monoclinic Hf6Al3C2N in C2/m, No. 12 by r2SCAN+SOC → energy of formation -0.89 eV/atom
tetragonal Rb2HgGeSe4 in I-4, No. 82 by DFT-PBEsol → energy of formation -0.68 eV/atom
rhombohedral MgAl2GeO6 in R3, No. 146 by SevenNet-0+D3(BJ) (machine-learned potential) → energy of formation -2.68 eV/atom
rhombohedral KZn2BO3Br2 in R32, No. 155 by DFT-PBEsol → energy of formation -1.80 eV/atom
cubic ZrCu2Ga in Fm-3m, No. 225 by rMS-RPBEl → energy of formation -0.36 eV/atom
MoTiCN in P2/m by PET-OMat-S (machine-learned potential) → energy of formation -0.74 eV/atom
BaPb2SnTe4 in P4/mmm by DFT-r2SCAN → energy of formation -0.80 eV/atom
cubic Ag4Br3I in Pm-3m, No. 221 by SG4 → energy of formation -0.29 eV/atom
cubic TaNb3Ni4Ga4 in P-43m, No. 215 by SevenNet-l3i5 (machine-learned potential) → energy of formation -0.31 eV/atom
monoclinic palladium diarsenide (PdAs2) in C2/c, No. 15 by DFT-r2SCAN → energy of formation -0.35 eV/atom
rhombohedral ScInN2 in R-3m, No. 166 by SCAN (remark: doubtful: it includes the strain energy of another functional's geometry) → energy of formation -1.05 eV/atom
MgZrNi4 in F-43m by LAK → energy of formation -0.29 eV/atom
cubic Ag2LaCu in F-43m, No. 216 by MACE-MPA-0 (machine-learned potential) → energy of formation -0.12 eV/atom
rhombohedral InGa6Sb7 in R3m, No. 160 by PBEsol+D3 (remark: doubtful: it includes the strain energy of another functional's geometry) → energy of formation -0.10 eV/atom
orthorhombic AgCu2PS4 in Pmn2_1, No. 31 by MACE-MPA-0 (machine-learned potential) → energy of formation -0.25 eV/atom
cubic Ba2IrNiO6 in Fm-3m, No. 225 by DFT-PBEsol → energy of formation -1.70 eV/atom